DFT results

Ni_Si in Ti5Si3(0001) (Si/Ti-terminated, site depth 5.1 Å) | r2SCAN+rVV10 on rescaled rev-vdW-DF2 geometries (remark: the same calculation in rev-vdW-DF2 missed its lab check on pure metals; the slab may have a lower magnetic state) | substitution energy relative to bulk Si and ferromagnetic bulk Ni 1.76 eV
substitutional Pd on the Ti site in amorphous Ru50Ti50, averaged over the different sites | DFT (r2SCAN) (remark: not checked against measurements; a learned potential made the glass; only 1 site gave a value) | substitution energy relative to bulk Pd and bulk Ti 0.62 eV
Si-terminated TaSi2(10-12) with one Ta atom 0.8 Å below the surface replaced by Nb | RPBE on rescaled rev-vdW-DF2 geometries (remark: the same calculation in rev-vdW-DF2 missed its lab check on pure metals) | E_f(Nb_Ta) with respect to solid Nb and Ta -0.29 eV | segregation energy relative to the equivalent site 4.2 Å below the surface (negative if this site is favored) -0.06 eV
substitutional Rh at the Ti site 4.6 Å below the Si/Ti-terminated C54-TiSi2(131) surface, a < b < c setting | BEEF-vdW on rescaled rev-vdW-DF2 geometries (remark: the same calculation in rev-vdW-DF2 missed its lab check on pure metals) | E_f(Rh_Ti) with respect to solid Rh and Ti 0.33 eV
substitutional Sb impurity at a lattice site 0.3 Å beneath the (10-11) surface of Ru | BEEF-vdW on rescaled rev-vdW-DF2 geometries (remark: the same calculation in rev-vdW-DF2 missed its lab check on pure metals) | E_form(Sb_Ru) with respect to SbH3(g) − 3/2 H2(g) and solid Ru -2.82 eV | segregation energy relative to the equivalent site 4.4 Å below the surface (negative if this site is favored) -2.25 eV
Sc_Ni in NiSi(010) (Ni/Si-terminated, site depth 5.0 Å), lattice parameters b < a < c | RPBE on rescaled rev-vdW-DF2 geometries (remark: the same calculation in rev-vdW-DF2 missed its lab check on pure metals) | substitution energy ΔE_sub (Sc source: solid Sc, Ni sink: bulk ferromagnetic Ni) 1.93 eV
single Zr-for-W substitution 1.2 Å under the terminating Si plane of tetragonal WSi2(112) | RPBE on rescaled rev-vdW-DF2 geometries (remark: the same calculation in rev-vdW-DF2 missed its lab check on pure metals) | E_f(Zr_W) with respect to solid Zr and W -0.36 eV | segregation energy relative to the equivalent site 5.1 Å below the surface (negative if this site is favored) -0.75 eV
Ag_Ni defect at a site 1.7 Å under the (100) surface of ferromagnetically ordered Ni | r2SCAN+rVV10 on rescaled rev-vdW-DF2 geometries (remark: the same calculation in rev-vdW-DF2 missed its lab check on pure metals) | substitution energy ΔE_sub (Ag source: solid Ag, Ni sink: bulk ferromagnetic Ni) 1.39 eV | segregation energy relative to the equivalent site 5.2 Å below the surface (negative if this site is favored) 0.11 eV
Ga substituting for one Si atom in the top layer of the Co/Si-terminated CoSi2(110) surface | r2SCAN+rVV10 on rescaled rev-vdW-DF2 geometries (remark: the same calculation in rev-vdW-DF2 missed its lab check on pure metals) | E_form(Ga_Si) with respect to GaH3(g) − 3/2 H2(g) and solid Si -1.38 eV | segregation energy relative to the equivalent site 3.8 Å below the surface (negative if this site is favored) -0.51 eV
Pd in place of one Zr atom 4.6 Å below the Si-terminated ZrSi2(021) surface, axes c < a < b | BEEF-vdW on rescaled rev-vdW-DF2 geometries (remark: the same calculation in rev-vdW-DF2 missed its lab check on pure metals) | E_f(Pd_Zr) with respect to solid Pd and Zr 2.97 eV